{"compound": "Nowotny–Juza LiZnAs", "system": "-2% uniaxial strain along [110]", "method": "WC", "mean atomic volume [Å^3/atom]": 16.9}
{"compound": "triclinic Rb₂InBiBr₅Cl", "space_group": "P1", "method": "DFT-r2SCAN", "heat of formation [eV/atom]": -1.45}
{"compound": "cubic ZrSi", "space_group": "Fm3̄m", "method": "DFT-r2SCAN", "electronic density of states near the Fermi level (within about 0.2 eV) [states/eV per atom]": 0.219, "average Fermi velocity [10⁵ m/s]": 4.657, "Drude plasma energy ħω_p averaged over directions [eV]": 2.484, "ρ0λ averaged over transport directions [10⁻¹⁶ Ω m²]": 39.89, "E − E(Cmcm) [meV atom⁻¹]": 230.9}
{"compound": "Ti3CoRh2", "space_group": "P4/mmm", "method": "DFT-r2SCAN", "remark": "doubtful", "electronic density of states near the Fermi level (within about 0.2 eV) [states/eV per atom]": 0.757, "spin polarization P close to the Fermi level [%]": -0.27, "maximum site-projected spin moment [μB]": 1.467}
{"compound": "rhombohedral KBa₂InBr₆", "space_group": "R3", "method": "B1WC", "mean atomic volume [Å^3/atom]": 41.3}
{"compound": "NaGaGeSeS3", "space_group": "P1", "method": "DFT-r2SCAN", "softest optical mode frequency at q = 0 (negative if unstable) [1/cm]": 68.57, "average high-frequency dielectric constant": 4.726, "isotropically averaged refractive index n(λ → ∞)": 2.174}
{"compound": "monoclinic IrSiTe", "space_group": "P2₁/c", "method": "DFT-PBEsol", "remark": "without LO-TO splitting", "highest phonon wavenumber at q = 0 (without LO–TO splitting) [1/cm]": 479}
{"compound": "trigonal In₅AlSb₆", "space_group": "P3m1", "method": "DFT-r2SCAN", "mean atomic volume [Å^3/atom]": 34.2}